DFT results

Formula, Case, Method, Remark, C_Q(¹⁷O) [MHz]
a-InGaZnO (In:Ga:Zn = 10:1:1), "O atom (bonded to 4 In at 2.14 to 2.50 Å), defect-free, quenched sample 5", HSE06 on r2SCAN geometries, such values missed their lab check; a learned potential made the glass, 4.41
amorphous In-Ga-Zn oxide (In:Ga:Zn = 4:1:1), "O atom (bonded to 3 In and 1 Zn; 2.71 Å from the defect) at an O vacancy with one H 2.9 Å away (charge -1; as H on metal; the missing O was bonded to 3 In and 1 Zn; the metals nearest to the vacant site are In at 1.9 Å, In at 2.1 Å, Zn at 2.2 Å, In at 2.2 Å and In at 3.6 Å)", HSE06 on r2SCAN geometries, "such values missed their lab check; a learned potential made the glass; it may ionize in a larger cell; metals trap two of the electrons, and in HSE06 such forms are almost never as stable as charge +1", 4.31
amorphous ternary oxide containing indium and zinc in a mole ratio of 1 to 2, "O atom (bonded to 1 In and 3 Zn at 1.94 to 2.18 Å), defect-free, quenched sample 6", HSE06 on r2SCAN geometries, such values missed their lab check; a learned potential made the glass, 2.84
amorphous In-Ga-Zn oxide (In:Ga:Zn = 1:4:1), "O atom (bonded to 2 In, 1 Ga and 1 Zn; 2.78 Å from the defect) at an O vacancy (charge +2; the missing O was bonded to 3 In and 1 Ga; nearest metals In at 2.4 Å, In at 2.5 Å, In at 2.5 Å, Ga at 2.5 Å and Ga at 3.2 Å)", HSE06 on r2SCAN geometries, such values missed their lab check; a learned potential made the glass; includes a lasting rearrangement of the glass, 2.11